First-principles data

compound; space group; functional; calculated E_g (Li fully extracted) [eV]
Li10Fe6V(PO4)8; P1; r2SCAN+U; 0.00